Calculated properties

* LiPb(112̄0) contact on Ca₃VN₃(100): r2SCAN+rVV10 with HSE06 band edges (remark: this method failed a lab check: a barrier's change between two metals on one substrate) Schottky barrier height for electrons 1.31 eV, Schottky barrier height for holes 0.60 eV
* Ag₃Sn(100) contact on hexagonal MoTe₂(0001): r2SCAN+rVV10 with HSE06 band edges (remark: this method failed a lab check: a barrier's change between two metals on one substrate) Schottky barrier height for electrons 0.25 eV, Schottky barrier height for holes 0.96 eV
* LaSn₃(110) contact on IrP₃(110): r2SCAN+rVV10 with HSE06 band edges (remark: this method failed a lab check: a barrier's change between two metals on one substrate) Schottky barrier height for electrons 0.95 eV, Schottky barrier height for holes -0.25 eV
* ZrC(100) contact on Ca₃AsN(100): r2SCAN+rVV10 with HSE06 band edges (remark: this method failed a lab check: a barrier's change between two metals on one substrate) Schottky barrier height for electrons 1.65 eV, Schottky barrier height for holes -0.02 eV
* Ga(010) on top of B₂O₃(011̄1): r2SCAN+rVV10 with HSE06 band edges Schottky barrier height for electrons 3.45 eV
* HoAs(100) contact on B₄C(010): r2SCAN+rVV10 with HSE06 band edges (remark: this method failed a lab check: a barrier's change between two metals on one substrate; 4f levels left out) Schottky barrier height for electrons 2.23 eV, Schottky barrier height for holes 1.55 eV
* ErAu₂/ZnO(0001): r2SCAN with HSE06 band edges (remark: this method failed its lab check; 4f levels left out) Schottky barrier height for electrons -1.14 eV, Schottky barrier height for holes 3.64 eV
* Sr/GaN(0001): r2SCAN with HSE06 band edges (remark: this method failed its lab check) Schottky barrier height for electrons 0.47 eV, Schottky barrier height for holes 2.68 eV
* Os(0001) on top of Li₃PO₄(110): r2SCAN+rVV10 with HSE06 band edges Schottky barrier height for electrons 4.59 eV
* LaGa₂(0001) contact on Cr₂O₃(0001): r2SCAN+rVV10 with HSE06 band edges (remark: this method failed a lab check: a barrier's change between two metals on one substrate) Schottky barrier height for electrons 0.77 eV, Schottky barrier height for holes 3.77 eV
* NdPt₂(110) contact on Ca₄As₂O(001): r2SCAN+rVV10 with HSE06 band edges (remark: this method failed a lab check: a barrier's change between two metals on one substrate; 4f levels left out) Schottky barrier height for electrons 0.69 eV, Schottky barrier height for holes 1.17 eV
* TaB₂(0001) contact on V₂O₅(001): r2SCAN+rVV10 with HSE06 band edges (remark: this method failed a lab check: a barrier's change between two metals on one substrate) Schottky barrier height for electrons 0.24 eV, Schottky barrier height for holes 2.60 eV